| formula | symmetry | case | theory | remark | result |
|---|---|---|---|---|---|
| PdPt₃Si₄ | Pm | +2% (010) biaxial strain | DFT (PBEsol) | - | volume 15 Å³ per atom |
| NiCo₂FeB₂ | Cm | +1% (010) biaxial strain | DFT (PBEsol) | - | density of states within about 0.2 eV of the Fermi level 1.092 states/eV per atom; spin polarisation near the Fermi level -46.58 %; largest spin moment on one atom 1.928 μB; energy relative to the unstrained cell 2.199 meV/atom; mean in-plane stress, positive in tension 3.858 GPa |
| Mn₂ReSi | Fm3̄m | - | DFT (r2SCAN) | doubtful | density of states within about 0.2 eV of the Fermi level 0.497 states/eV per atom |
| Ti3NbSi2Ge2 | Pmmm | at 8 GPa | DFT (PBE) | - | calculated band gap 0.0 eV |
| CoNi2 | P-3m1 | +2.25% shear strain between [1-100] and [0001] | DFT (r2SCAN) | - | mean distance to the nearest neighbour 2.454 Å; shortest distance from Ni to its first shell of neighbours 2.454 Å; longest distance from Ni to its first shell of neighbours 2.504 Å |
| AlGaNSb | P3m1 | - | vdW-DF | doubtful: it includes the strain energy of another functional's geometry | formation energy -0.1 eV per atom |
| sodalite-type Al₆Cd₄O₁₂S | - | uniaxially strained by -3% along [111], zero transverse strain | DFT (PBE) | - | calculated band gap 2.8 eV |
| GeSi₂ | Imm2 | +1.6% (001) biaxial strain | PW91 | without LO-TO splitting | highest zone-center phonon 458 cm⁻¹ |